{"formula": "demicheleite-(Br) (BiSBr)", "sg": "Pnma", "xc": "r2SCAN+rVV10", "b-axis electron effective mass [m_e]": 0.27, "electron mass parallel to the c-axis [m_e]": 0.63, "electron effective mass along a [m_e]": 1.4}
{"formula": "WO(P2O7)", "sg": "C2/m", "xc": "r2SCAN+rVV10", "b-axis electron effective mass [m_e]": 0.46, "m_e* at 15° from c [m_e]": 6.7, "conduction-band effective mass 15° off the bc-plane normal [m_e]": 28}
{"formula": "orthorhombic SnB5O7F3", "sg": "Cmc21", "xc": "r²SCAN", "b-axis electron effective mass [m_e]": 1.6, "electron mass parallel to the c-axis [m_e]": 4.5, "electron effective mass along a [m_e]": 31}
{"formula": "monoclinic GaAg2SrF8", "sg": "P2/m", "xc": "r²SCAN", "b-axis electron effective mass [m_e]": 1.8, "m_e* at 17° from c [m_e]": 14, "conduction-band effective mass 17° off the bc-plane normal [m_e]": 31}
{"formula": "monoclinic PbB2F8", "sg": "C2/m", "xc": "r²SCAN", "electron effective mass along an axis tilted 21 degrees from [10−1] [m_e]": 0.96, "b-axis electron effective mass [m_e]": 1.1, "electron effective mass along an axis tilted 29 degrees from [101] [m_e]": 1.5}
{"formula": "orthorhombic Ba2US5H", "sg": "Cmc21", "xc": "r2SCAN+rVV10", "electron effective mass along a [m_e]": 6.5, "electron mass parallel to the c-axis [m_e]": 11}
{"formula": "monoclinic CdCa2SrBr8", "sg": "P2/m", "xc": "r2SCAN+rVV10", "[101]-direction electron mass [m_e]": 0.75, "m_e* perpendicular to that axis [m_e]": 0.53}
{"formula": "Cs3Na3MgBr8", "sg": "R-3m", "xc": "r2SCAN+rVV10", "effective mass of conduction electrons within the a–b plane [m_e]": 0.42, "electron mass parallel to the c-axis [m_e]": 0.43}
{"formula": "CaPbCr2O8", "sg": "P-3m1", "xc": "r²SCAN", "effective mass of conduction electrons within the a–b plane [m_e]": 1.3, "electron mass parallel to the c-axis [m_e]": 8.7}
{"formula": "monoclinic Zn3MgS4", "sg": "Pm", "xc": "r²SCAN", "b-axis electron effective mass [m_e]": 0.22, "m_e* at 19° from the ab-plane normal [m_e]": 0.22, "electron effective mass m_e* at 19° from a [m_e]": 0.23}
{"formula": "RbDyS2", "sg": "R-3m", "xc": "r2SCAN+rVV10", "effective mass of conduction electrons within the a–b plane [m_e]": 0.48, "electron mass parallel to the c-axis [m_e]": 0.67}
{"formula": "hexagonal K2Se2", "sg": "P-62m", "xc": "r2SCAN+rVV10", "effective mass of conduction electrons within the a–b plane [m_e]": 2.7, "electron mass parallel to the c-axis [m_e]": 0.14}
{"formula": "monoclinic C4H6O2N2", "sg": "P21/c", "xc": "r2SCAN+rVV10", "electron effective mass along an axis tilted 21 degrees from [101] [m_e]": 1.2, "b-axis electron effective mass [m_e]": 4.9, "electron effective mass along an axis tilted 5 degrees from [10−1] [m_e]": 7.7}
{"formula": "rhombohedral CdTlF3", "sg": "R3c", "xc": "r²SCAN", "effective mass of conduction electrons within the a–b plane [m_e]": 0.66, "electron mass parallel to the c-axis [m_e]": 0.62}
{"formula": "triclinic V3KCs2F12", "sg": "P-1", "xc": "r2SCAN+U", "electron effective mass along an axis tilted 14 degrees from [01−1] [m_e]": 41}
{"formula": "NaBa2Al2H11", "sg": "I4/mmm", "xc": "r²SCAN", "effective mass of conduction electrons within the a–b plane [m_e]": 0.49, "electron mass parallel to the c-axis [m_e]": 0.94}